Formula	Space group	System	Functional	Remark	Lowest principal value of the saddle's elastic dipole less the ground state's orientation average (positive if it expands the crystal) [eV]	Middle principal value of the saddle's elastic dipole less the ground state's orientation average (positive if it expands the crystal) [eV]	Highest principal value of the saddle's elastic dipole less the ground state's orientation average (positive if it expands the crystal) [eV]
ferroelectric orthorhombic HfO2	-	H diffusing interstitially, path: the lowest for long-range travel along one line, charge +1	DD-r²SCAN	a rival form or path lies close; not checked against measurements	-2.0	-1.7	5.5
CuAu-type InGaAs2	-	Al diffusing interstitially, an ordered alloy, path: the lowest for long-range travel within one plane, charge +3	r2SCAN meta-GGA	not checked against measurements	-3.5	-2.5	-2.2
Si	-	vacancy-mediated Bi diffusion on the Si sublattice, path: the lowest for long-range travel, charge -1	HSE06 hybrid DFT	a change of spin could lower the barrier; the same calculation in r2SCAN missed its lab check	-14.4	-5.2	1.0
MgO	-	F diffusing interstitially, path: the lowest for long-range travel, charge -1	DFT (PBEsol)	not checked against measurements	-13.0	5.2	14.2
AlN	-	B diffusing interstitially, path: the lowest for long-range travel within one plane, charge +3	HSE06 hybrid DFT	not checked against measurements	-6.3	1.4	11.7
rock-salt TiC	Fm-3m	F migration by the interstitial mechanism, path: the lowest for long-range travel	r2SCAN meta-GGA	a rival form or path lies close; not checked against measurements	-6.1	10.1	11.3
cubic diamond (C)	-	W diffusing interstitially, path: the lowest for long-range travel, charge 0	r2SCAN meta-GGA	a rival form or path lies close; this method missed its lab check	-30.9	28.2	29.0
Mo	-	vacancy-mediated Re diffusion on the Mo sublattice, path: the lowest for long-range travel	RPBE	a rival form or path lies close; the same calculation in PBEsol missed its lab check	-1.8	1.5	1.5